## the aqueous equilibrium [In(H2O)6]³⁺ + C2H7NO ⇌ [In(C2H7NO)(H2O)4]³⁺ + 2 H2O, ligand, in any protonation state: ethanolamine
PBE0-D3(BJ)/SMD//B3LYP-D4 with 12 explicit outer waters results
remark: the same calculation in ωB97M-V/SMD missed its lab check; the method's mean absolute error on like measurements is 2.2 log units; a structure keeps a stray imaginary mode
log K for binding at 25 °C: 6.3

## CH2CHC adsorbed on Si/Ti-terminated C54-TiSi2(131) (axes a < b < c)
rev-vdW-DF2 results
remark: this method missed its lab check
ΔE_form (ref. CH₄(g) and H₂(g)): 2.55 eV

## amorphous Al₂O₃ surface with an OH density of 7.2 nm⁻², reaction [C4H10O3P]* + Mo(cht)(CO)3 → [C4H10O3P]Mo(cht)(CO)2* + CO (Mo(cht)(CO)3 = tricarbonyl(cycloheptatriene)molybdenum) at a full inhibitor layer of butylphosphonic acid (bound by BuPO3H2 + OH* → PC4H10O3* + H2O; 5.4 per nm²), less one molecule per cell,, 1.11 nm² supercell
optB88-vdW//r2SCAN+rVV10 results
remark: not checked against measurements; one patch of a glass that a learned potential made; the reference layer relaxed to a lower form; the separated products may be too high; the slab has a lower form
energy of the separated products relative to the separated reactants: 1.70 eV

## adlayer of iPr-amd on Cu(111), 1.41 nm² cell, iPr-amd: N,N'-diisopropylacetamidinate
rev-vdW-DF2 results
remark: the surface itself rearranges; at best metastable in rev-vdW-DF2; a forced packing, past saturation
eΦ at an adsorbate coverage of 2.8 per nm²: 3.13 eV
Δq_Bader per adsorbate (mean, negative for electron gain) at 2.8 nm⁻²: -0.53 e

## hydrogenated amorphous silicon carbonitride (SiCN:H) with 21% H (modelled as Si46N32C26H28), reaction Si-C + NH3 → Si-NH2 + H-C of one molecule with one Si-C bond, at one 1.96 Å bond picked for a low transition state, with the attacked Si bonded to 1 H and 3 C, and the leaving C to 4 Si at angles of 87°, 99° and 117° to the bond
PBE0-D3(BJ) on r2SCAN+rVV10 geometries results
remark: not checked against measurements; the glass is a bond-switching model; this glass's gap and easiest reactions may be those of defects
reactant complex energy with respect to the isolated molecule and the empty glass: -0.36 eV

## m-zirconia, magnesium replacing zirconium
r²SCAN results
remark: this charge state isn't settled
Bader charge of the Mg atom in charge state +1: 1.77 e

## hydroxylated wurtzite ZnO(0001), with 5.6 bridging OH per nm², C atom (in C2H6Al; bonded to 3 H and Al; C-Al 2.00 Å) of reacted AlMe2Cl (split into C2H6Al (on O) and Cl (on Zn)), coverage 0.92 per nm²
HSE06 ΔSCF on r2SCAN+rVV10 geometries results
remark: not checked against measurements; the slab has an unscreened polarization field; other products may be lower
C 1s binding energy shift relative to C bonded to 3 H and Al in gas-phase AlMe2Cl: -3.31 eV

## InGaZnO₄ (IGZO) (space group P2/m), complex of a missing indium atom and tin replacing indium, Ga and Zn ordered in rows, charge -2, on the In site with 6 O at 2.15 to 2.21 Å and the In site with 6 O at 2.17 to 2.23 Å, atom: O with 1 Zn at 1.88 Å and 2 In at 2.06 Å, 2.4 Å from the defect
r2SCAN ΔSCF results
remark: such values missed their lab check
O 1s core-level shift relative to the same site in the perfect crystal: -1.56 eV
ΔEB(O 1s) relative to the perfect-crystal O site average: -1.80 eV
initial-state term of ΔEB(O 1s) (defective minus perfect crystal, same site): -1.69 eV
screening contribution to the O 1s binding-energy shift with respect to the corresponding site in the pristine crystal: 0.13 eV

## SiH₃ overlayer on Mo(110), surface cell area 1.12 nm²
optB88-vdW//rev-vdW-DF2 results
remark: at best metastable in rev-vdW-DF2
adsorbate formation energy averaged over the layer, 3.6 nm⁻², with chemical potentials set by SiH₄(g) and H₂(g): -2.02 eV
adsorbate formation energy averaged over the layer, 4.5 nm⁻², with chemical potentials set by SiH₄(g) and H₂(g): -1.98 eV
adsorbate formation energy averaged over the layer, 5.3 nm⁻², with chemical potentials set by SiH₄(g) and H₂(g): -1.94 eV
adsorbate formation energy averaged over the layer, 6.2 nm⁻², with chemical potentials set by SiH₄(g) and H₂(g): -1.77 eV
adsorbate formation energy averaged over the layer, 7.1 nm⁻², with chemical potentials set by SiH₄(g) and H₂(g): -1.50 eV

## free-standing (111) slab of polar orthorhombic (Pca21) Hf₀.₅Zr₀.₅O₂ with 5 cation layers, polar axis along c, alternating Hf and Zr planes, 1 NH₂⁻ adsorbed on the positive surface and 1 H⁺ on the negative surface per 45 Å² cell
r2SCAN+rVV10 results
remark: not checked against measurements
mean bond distance to the cations for 2-coordinate NH₂ on the positively polarised face: 2.32 angstrom
average QTAIM charge of NH₂ with 2 cation neighbors at the surface with positive polarization charge: -0.61 e
mean M–(μ_2-O) bond distance on the face with positive bound charge: 2.02 angstrom
mean Bader charge of 2-coordinate oxygen at the positively polarised face: -1.27 e
mean M–(μ_3-O) bond distance on the face with positive bound charge: 2.18 angstrom
mean Bader charge of 3-coordinate oxygen at the positively polarised face: -1.33 e

## H-terminated 4H-SiC(0001) (one H per surface Si atom), (dimethylamino)trimethylsilane adsorbed, 10 Pa gas pressure, 0.98 nm² cell
transition-state theory on HSE06-D3(BJ)//r2SCAN+rVV10 results
remark: not checked against measurements; on the hexagonally stacked one of this polytype's two terraces
log10 of the equilibrium fractional coverage by the intact molecule at 250 °C, ignoring reactions: -7.9

## otherwise hydrogen-saturated 2×1 silicon (001) surface, band of the Ge-Si stretch of SiH3 bonded to Ge (mixed with the motion of the slab's own bonds; one mode per cell) at the reacting site after the step SiH3Cl(g) → SiH3* + Cl* (at neighbouring atoms of two dimers in one row (bare Ge and bare Ge)), cell area 2.4 nm²
GGA-PBEsol results
remark: not checked against measurements; the product may have lower forms; rough, from few k-points
in-plane infrared intensity Ix + Iy per cell: 0.8 km/mol